Simulation summary

[DFT-HSE06] SiO2/GaN(1-100) interface, Si atom (bonded to 3 O at 1.59 to 1.85 Å and 1 Ga at 2.51 Å; 1.8 Å from the defect's centre; 0.9 Å into the amorphous SiO2 from the interface) at an N vacancy (charge +1; 0.6 Å into the GaN from the interface) in a stack (remark: one small model of the interface; atoms move off their sites): ground-state intrinsic atomic orbital (IAO) charge on the silicon atom = 1.33 e
[DFT-HSE06] HfO2/SiO2 on Si0.75Ge0.25(001) strained to Si, Si atom (bonded to 2 O at 1.64 to 1.66 Å, 1 Si at 2.31 Å and 1 Ge at 2.33 Å; bonded to the added O; 0.7 Å into the Si0.75Ge0.25 from the Si0.75Ge0.25/SiO2 interface at the channel's upper face) at a Si dangling bond (backed by one Ge, one O and one Si) with added OH (charge 0; 0.2 Å into the amorphous SiO2 from the Si0.75Ge0.25/SiO2 interface at the channel's upper face) in a stack (remark: one small model of the interface; the alloy is an ordered stand-in): ground-state intrinsic atomic orbital (IAO) charge on the silicon atom = 1.07 e
[DFT-HSE06] SiO2 on (001) silicon under 1.5% in-plane biaxial compression, Si atom (bonded to 3 Si at 2.34 to 2.37 Å; 2.2 Å from the defect's centre; 3.3 Å into the Si from the interface) at a Si vacancy (charge 0; 2.1 Å into the Si from the interface) in a stack (remark: one small model of the interface): ground-state intrinsic atomic orbital (IAO) charge on the silicon atom = -0.28 e
[DFT-HSE06] nitrided SiO2 on the (0001) and (000-1) faces of 4H-SiC, Si atom (bonded to 3 O at 1.56 to 1.58 Å; 2.3 Å from the defect's centre; 5.8 Å into the amorphous SiO2 from the interface at the Si face (0001) of 4H-SiC) at an O vacancy (charge +2; 3.9 Å into the amorphous SiO2 from the interface at the Si face (0001) of 4H-SiC) in a stack (remark: one small model of the interface): ground-state intrinsic atomic orbital (IAO) charge on the silicon atom = 1.92 e
[DFT-HSE06] HfO2 on SiO2/Si(001), Si atom (bonded to 1 O at 1.61 Å and 3 Si at 2.32 to 2.33 Å; bonded to the added O; 5.6 Å into the Si from the Si/SiO2 interface at the channel's upper face) at interstitial O (charge 0; 6.5 Å into the Si from the Si/SiO2 interface at the channel's upper face) in a stack (remark: one small model of the interface): ground-state intrinsic atomic orbital (IAO) charge on the silicon atom = 0.57 e
[DFT-HSE06] o-Hf0.5Zr0.5O2(100) on a-SiO2, Si atom (bonded to 4 O at 1.59 to 1.65 Å; 1.7 Å from the defect's centre; 0.3 Å into the amorphous SiO2 from the interface) at an O vacancy (charge +2; 1.9 Å into the amorphous SiO2 from the interface) in a stack (remark: one small model of the interface; the alloy is an ordered stand-in; includes a wider rearrangement of the stack; atoms move off their sites; the defect has rebonded away from its first site): ground-state intrinsic atomic orbital (IAO) charge on the silicon atom = 1.74 e
[DFT-HSE06] Si3N4 on Si(001), Si atom (bonded to 1 H at 1.48 Å, 2 N at 1.73 to 1.75 Å and 1 Si at 2.41 Å; bonded to the added H; 0.2 Å into the amorphous Si3N4 from the interface) at interstitial H (charge -1; 0.8 Å into the Si from the interface) in a stack (remark: one small model of the interface): ground-state intrinsic atomic orbital (IAO) charge on the silicon atom = 0.89 e
[DFT-HSE06] a-SiO2 on a-InGaZnO4, Si atom (bonded to 3 O at 1.62 to 1.65 Å and 1 Si at 2.39 Å; 1.3 Å from the defect's centre; 3.8 Å into the amorphous SiO2 from the interface) at an O vacancy (charge 0; 3.2 Å into the amorphous SiO2 from the interface) in a stack (remark: one small model of the interface): ground-state intrinsic atomic orbital (IAO) charge on the silicon atom = 1.40 e
[DFT-HSE06] HfO2 (monoclinic, (001) orientation) on SiO2 (amorphous), Si atom (bonded to 3 O at 1.54 to 1.58 Å; 2.2 Å from the defect's centre; 4.6 Å into the amorphous SiO2 from the interface) at an O vacancy (charge +2; 4.9 Å into the amorphous SiO2 from the interface) in a stack (remark: one small model of the interface): ground-state intrinsic atomic orbital (IAO) charge on the silicon atom = 1.89 e
[DFT-HSE06] SiO2 on Si0.5Ge0.5(001) strained to Si, Si atom (bonded to 1 H at 1.46 Å and 3 O at 1.63 to 1.65 Å; bonded to the added H; 2.0 Å into the amorphous SiO2 from the interface) at interstitial H (charge -1; 2.0 Å into the amorphous SiO2 from the interface) in a stack (remark: one small model of the interface; the alloy is an ordered stand-in): ground-state intrinsic atomic orbital (IAO) charge on the silicon atom = 1.54 e
[DFT-HSE06] SiO2/strained-Si0.75Ge0.25(001) (in-plane lattice constant of Si), Si atom (bonded to 1 H at 1.66 Å, 3 Si at 2.32 to 2.33 Å and 1 Ge at 2.57 Å; bonded to the added H; 8.0 Å into the Si0.75Ge0.25 from the other interface) at interstitial H (charge -1; 8.9 Å into the Si0.75Ge0.25 from the interface) in a stack (remark: one small model of the interface; the alloy is an ordered stand-in): ground-state intrinsic atomic orbital (IAO) charge on the silicon atom = 0.10 e
[DFT-HSE06] Al2O3-covered Si(001), Si atom (bonded to 1 O at 1.66 Å and 2 Si at 2.33 to 2.34 Å; 0.0 Å from the defect's centre; 0.6 Å into the Si from the interface) at a Si dangling bond (backed by two Si and one O) (charge 0; spin moment 1 μB; 0.6 Å into the Si from the interface) in a stack (remark: one small model of the interface): ground-state intrinsic atomic orbital (IAO) charge on the silicon atom = 0.54 e
[DFT-HSE06] Si3N4 on polar-face GaN, Si atom (bonded to 4 N at 1.70 to 1.87 Å; 3.1 Å from the defect's centre; 2.3 Å into the amorphous Si3N4 from the interface at the Ga face (0001) of GaN) at an N dangling bond (backed by two Si) (charge +1; 3.6 Å into the amorphous Si3N4 from the interface at the Ga face (0001) of GaN) in a stack (remark: one small model of the interface): ground-state intrinsic atomic orbital (IAO) charge on the silicon atom = 1.48 e
[HSE06 on HSE06+D3(BJ) geometries] a-SiO2/1L-MoS2 heterostructure, Si atom (bonded to 3 O at 1.59 to 1.60 Å and 1 S at 2.33 Å; 2.6 Å from the defect's centre; 1.4 Å into the amorphous SiO2 from the interface) at an O vacancy (charge +2; 1.8 Å into the amorphous SiO2 from the interface) in a stack (remark: one small model of the interface; includes a wider rearrangement of the stack): ground-state intrinsic atomic orbital (IAO) charge on the silicon atom = 1.68 e
[DFT-HSE06] Si4O5N2 on Si(001), Si atom (bonded to 2 O at 1.62 to 1.64 Å, 1 F at 1.67 Å and 1 N at 1.73 Å; bonded to the added F; 1.8 Å into the amorphous Si4O5N2 from the interface) at an O vacancy with added F (charge +1; 0.3 Å into the amorphous Si4O5N2 from the interface) in a stack (remark: one small model of the interface): ground-state intrinsic atomic orbital (IAO) charge on the silicon atom = 1.79 e
[DFT-HSE06] Hf0.5Zr0.5O2 on SiO2/Si(001), Si atom (bonded to 4 O at 1.57 to 1.71 Å; 2.6 Å from the defect's centre; 0.5 Å into the amorphous Hf0.5Zr0.5O2 from the SiO2/Hf0.5Zr0.5O2 interface nearest the channel's lower face) at an O vacancy (charge +2; 1.7 Å into the amorphous SiO2 from the SiO2/Hf0.5Zr0.5O2 interface nearest the channel's lower face) in a stack (remark: one small model of the interface): ground-state intrinsic atomic orbital (IAO) charge on the silicon atom = 1.75 e